Simulation summary

With transition-state theory on r²SCAN+rVV10 (no better than guessing on published processes), we obtain for the initial uptake of tricarbonyl(1,3-cyclohexadiene)ruthenium with no inhibitor on clean (111) surface of platinum in comparison with amorphous SiO2 bearing 4.1 OH per square nanometer (precursor at 10 Pa) (remark: this method missed its lab check on sticking probabilities; first steps on ideal surfaces, not a film's selectivity; one patch of a glass that a learned potential made; the limits are for a further step that takes 1 s or no time; the slab has a lower form; this approach missed its lab check on selectivity; uptake on Pt(111) may be too high; uptake on SiO2 may be too low) a lower bound on log10(r_uptake on Pt(111) / r_uptake on SiO2) at 150 °C of 4.6, a lower bound on log10(r_uptake on Pt(111) / r_uptake on SiO2) at 250 °C of 4.8, a lower bound on log10(r_uptake on Pt(111) / r_uptake on SiO2) at 350 °C of 4.9, an upper limit of the common logarithm of the uptake rate on Pt(111) divided by that on SiO2, 150 °C of 12.4, an upper limit of the common logarithm of the uptake rate on Pt(111) divided by that on SiO2, 250 °C of 13.5 and an upper limit of the common logarithm of the uptake rate on Pt(111) divided by that on SiO2, 350 °C of 12.0.